DFT results

| crystal | system | theory | remark | shortest Gd–As bond length, q = +1 [Å] | off-center displacement of Gd (charge state +1) [Å] | shortest Gd–As bond length, q = 0 [Å] | off-center displacement of Gd (charge state 0) [Å] |
|---|---|---|---|---|---|---|---|
| zinc-blende aluminium arsenide | Gd(Al) | HSE06 | this charge state isn't settled | 2.74 | 0.63 | 2.71 | 0.19 |